Computed values

| Compound | Symmetry | System | Theory | Remark | Result |
|---|---|---|---|---|---|
| gaseous Si(NMe2) | - | name: (dimethylamido)silicon | binary-encounter-Bethe (BEB) theory on G0W0 levels//ωB97X-D3(BJ) | not checked against measurements | total electron-impact ionization cross section at 50 eV 12.2 Å²; total electron-impact ionization cross section at 70 eV 12.4 Å²; total electron-impact ionization cross section at 100 eV 11.8 Å²; total electron-impact ionization cross section at 200 eV 9.00 Å²; total electron-impact ionization cross section at 500 eV 5.14 Å²; total electron-impact ionization cross section at 1000 eV 3.08 Å² |
| rhombohedral bismuth(III) telluride | R-3m | P_Te, on the 6c site with 3 Bi + 2 Te neighbours at a mean 3.36 Å, with the pure elements as reservoirs | hybrid DFT (HSE06) | not checked against measurements | defect formation energy at mid-gap 1.14 eV; favored charge state for the Fermi level at the gap center -1 e; energy of formation for net charge -1 with the electron chemical potential at the VBM 1.58 eV |
| ordered Hf0.5Zr0.5O2 | Pc | F_O-Ti_Hf associate, polar orthorhombic phase, Hf and Zr in alternate (001) planes, charge -1, spin 1, on the O site with 2 Hf and 1 Zr at a mean 2.11 Å, about C1 symmetry, nucleus: Ti with 6 O at 2.16 to 2.40 Å and 1 F at 2.19 Å, part of the defect and with the most spin | hybrid DFT (HSE06) | transition-metal guests' couplings missed their lab check; much of the isotropic part may be the PAW potential's error; the orbital term is left out, and may be large | ⁴⁷Ti hyperfine matrix eigenvalue with the smallest absolute value 37.8 MHz; ⁴⁷Ti principal hyperfine coupling constant (intermediate in magnitude) 43.9 MHz; ⁴⁷Ti hyperfine matrix eigenvalue with the largest absolute value 46.0 MHz; core-polarization (CP) term of the ⁴⁷Ti contact hyperfine interaction 51.2 MHz |
| substitutional tantalum on an zirconium site in a-Ni50Zr50 | - | mean over sites | PBEsol on r2SCAN geometries | not checked against measurements; a learned potential made the glass; only 2 sites gave a value | substitution energy relative to bulk Ta and bulk Zr 0.44 eV |
| ScAl | Pm-3m | freestanding 1.86 nm thick membrane with (100) surface orientation, made, 11 atomic layers, both faces Al-terminated, 300 K, current along [011] | PBEsol on rescaled r2SCAN geometries | not checked against measurements | width-normalised ballistic conductance for a chemical potential shift of -0.2 eV 11.2 G₀/nm; width-normalised ballistic conductance for a chemical potential shift of -0.1 eV 10.7 G₀/nm; width-normalised ballistic conductance for a chemical potential shift of +0.1 eV 8.48 G₀/nm; width-normalised ballistic conductance for a chemical potential shift of +0.2 eV 8.82 G₀/nm |
| silanol-terminated SiO2 (α-cristobalite, (101) face) with 4.9 single ≡Si–OH sites per nm² | - | O atom (bonded to C and Nb; one of 5 alike) of intact adsorbed Nb(OEt)5, coverage 0.61 per nm² | r2SCAN ΔSCF on r2SCAN+rVV10 geometries | not checked against measurements | core-level O 1s binding-energy shift (relative to O bonded to C and Nb in gaseous Nb(OEt)5) -0.21 eV; initial-state part of the O 1s shift (relative to O bonded to C and Nb in gaseous Nb(OEt)5) 0.33 eV |
| gas-phase formation of SiCl4 and CH4 from SiCl3CH3 and HCl by protonolysis | - | - | ωB97M-V//ωB97X-D3(BJ) | - | ΔH_rxn at 298 K -69.5 kJ/mol; reaction free energy ΔG at 100 °C and 1 bar -62.8 kJ/mol; reaction free energy ΔG at 200 °C and 1 bar -60.7 kJ/mol; reaction free energy ΔG at 300 °C and 1 bar -58.4 kJ/mol; reaction free energy ΔG at 400 °C and 1 bar -55.9 kJ/mol |
| gaseous Ni(EtCp)H | - | name: (ethylcyclopentadienyl)hydridonickel | G0W0@ωB97X-D3(BJ)//ωB97X-D3(BJ) | not checked against measurements | binding energy of occupied level 7, counted from the highest, with levels of like energy grouped 10.0 eV; binding energy of occupied level 8, counted from the highest, with levels of like energy grouped 10.8 eV; binding energy of occupied level 9, counted from the highest, with levels of like energy grouped 11.2 eV; binding energy of occupied level 10, counted from the highest, with levels of like energy grouped 11.7 eV; binding energy of occupied level 11, counted from the highest, with levels of like energy grouped 11.8 eV; binding energy of occupied level 12, counted from the highest, with levels of like energy grouped 11.9 eV |
| aluminum nitride (AlN) | - | B_Al-Mg_Al associate, charge +1, spin 1, about Cs symmetry, nucleus: Al with 4 N at 1.87 to 1.91 Å, 6.03 Å from the atom with the most spin | hybrid DFT (HSE06) | the isotropic part lacks core polarization | ²⁷Al isotropic hyperfine coupling constant -13.2 MHz; ²⁷Al dipolar hyperfine coupling b (A∥ = a_iso + 2b) 0.83 MHz |
| clean (110)-oriented InP surface | - | F atom (in F5W; bonded to W; F-W 1.88 Å) of the adsorbed product of the step WF6 → WF5* + F*, coverage 0.68 per nm² | HSE06 ΔSCF on r2SCAN+rVV10 geometries | its lab check passed, but had no case like this; the product may have lower forms; less sure, as electrons probably drifted into a level that the hole pulls down | BE(F 1s) relative to E_vac of the surface prior to adsorption (single-line experimental calibration) 689.28 eV |
| magnesia (MgO) | - | Na_Mg, charge 0, spin 1/2, about Cs symmetry, nucleus: O with 5 Mg at 2.13 to 2.17 Å and 1 Na at 2.23 Å, with the most spin | r2SCAN on HSE06 geometries | HSE06, which gave the structure, may spread the hole too far; its structure isn't quite that of the measured centre; in a test radical the isotropic part was over 25% off the all-electron value | ¹⁷O hyperfine coupling (Axx + Ayy + Azz)/3 -34.1 MHz; electron–nuclear dipolar coupling constant T for ¹⁷O (A∥ = A_iso + 2T) -47.2 MHz |
| dissociation of adsorbed AlHF into adsorbed AlF and H on the Al/Ru-terminated RuAl(110) surface | - | - | RPBE//rev-vdW-DF2 | the top lies below the separated reactants or products | activation barrier relative to the adsorbed reactant 0.04 eV |
| gallium(III) nitride (GaN) | - | Ca_Ga-Mn_Ga associate, net spin 2 μB at charge +1 and 3 μB at charge 0 | HISS | - | mass-weighted displacement ΔQ between charge states +1 and 0 1.40 amu^½ Å; largest shift in atomic position between the relaxed +1 and 0 charge states 0.13 Å |
| aluminum arsenide (AlAs) | F-43m | Al-site Si at the 90° As-core Shockley partial, Burgers vector 1/6⟨112⟩, line along ⟨110⟩, glide plane (111), core structure: glide set, with the double-period reconstruction, one defect per 16.1 Å of line | DFT (r2SCAN) | not checked against measurements; includes the potential of a charged line, which depends on the cell | charge transition level ε(-1/-3) at the dislocation core, relative to the bulk VBM 0.81 eV |
| H:Si(001)-2×1 | - | band of the bend of SnH bonded to three Si (2 modes per cell) at the reacting site before the step H* + H* → H2(g) (at neighbouring atoms of two dimers in one row (Si-H and Sn-H)), 2.4 nm² cell | rev-vdW-DF2 | - | intensity-weighted mean harmonic frequency 428 cm^-1 |
| clean aluminum (111) surface | - | ordered monolayer of the carboxylic acid C5H10O2 (R-COOH → RCOO* + ½ H2, R = butyl), 4.15 molecules per nm², 2 per cell | optB88-vdW on rev-vdW-DF2 geometries | not checked against measurements; noisy by about 0.05 eV | bare-substrate work function 4.21 eV |
| polar orthorhombic (Pca21) Hf0.5Zr0.5O2 with Al on 6.25% of the cation sites and P on 6.25% of the cation sites | - | stress-free, one quasi-random Hf14Zr14Al2P2O64 cell | DFT (LDA) | - | mean strain-clamped static permittivity, electronic plus ionic 23.2; ε11^S (static, a = long axis) 19.6; κ along b (static, fixed strain) 24.1; low-frequency dielectric constant along [001], the polar axis, at constant strain 25.9 |
| ordered In<sub>0.25</sub>Al<sub>0.75</sub>P | P-43m, No. 215 | Bi dopant on an Al site, ordered phase of the alloy | hybrid DFT (HSE06) | - | spectral width of the emission at T = 300 K (e⁻ capture, initial q = +1) 0.26 eV |
| Rh growth on the Rh(211) surface by thermal ALD with Rh(EtCp)(cod)/N2H4 cycles | - | doses: 10 Pa for 2 s then 100 Pa for 10 s, with 5 s purges, cod: 1,5-cyclooctadiene | a mean-field microkinetic model on rev-vdW-DF2 (worse than guessing on published processes) | this model missed its lab check; every site acts as a step edge in the model; the precursor already loosens a ligand as it lands; the model has no sink for the precursor's carbon, so any that stays limits growth; self-limited growth | net growth per cycle (GPC) of Rh at 400 °C 1.1 atoms/nm² |
| N2H4* decomposition to NH2NH* and H* on the (321) face of molybdenum carrying 1.8 acetylacetonate groups per square nanometer | - | 1.67 nm² cell, acac: acetylacetonate | r2SCAN+rVV10//rev-vdW-DF2 | the same calculation in rev-vdW-DF2 missed its lab check on clean surfaces' barriers; the layer has a lower arrangement that the search missed; any barrier to entering the layer is left out | TS energy vs. gas-phase reactant -1.39 eV |
| TiTaN2 | I41/amd | Zn_i, an ordered alloy | DFT (r2SCAN) | not checked against measurements | dissolution energy of Zn, referenced to bulk Zn 8.63 eV |
| ferroelectric orthorhombic hafnia | - | Ti_Hf-Y_Hf associate, charge 0, spin 1/2, about C1 symmetry, nucleus: Hf with 7 O at 2.03 to 2.25 Å, 2.25 Å from the atom with the most spin | hybrid DFT (HSE06) | a lower, rearranged state exists; the electron may be partly the host's own | ∫(ρ↑ − ρ↓) dV over the atom's Voronoi cell -0.004 electrons; d-orbital spin population in the atom's PAW sphere -0.005 electrons |
| α-aluminum oxide | R-3c | C_Al-Zr_Al associate, in its lowest form at each charge | DD-r2SCAN | not checked against measurements | relaxation volume of the defect with charge +2, electron chemical potential at the VBM 13.4 Å3; relaxation volume (charge state +2, electron reservoir at the CBM) 29.5 Å3; biaxial strain coefficient of the formation energy ((001) plane, tensile strain positive) in charge state +2, Fermi energy at the valence-band maximum -122 meV/%; slope of defect formation energy vs. tensile strain, uniaxial stress along [100], charge +2, Fermi level at the valence band edge -43 meV/% |
| niobium disilicide (NbSi2) | P6222 | Ge dissolved, rich limits set by the pure elements or spontaneous vacancies, ignoring other compounds | PBEsol on r2SCAN geometries | not checked against measurements | equilibrium activation energy for diffusion by the interstitial mechanism, relative to its most stable site (Nb-rich limit) 4.97 eV; equilibrium activation energy for diffusion by the interstitial mechanism, relative to its most stable site (Si-rich limit) 3.99 eV |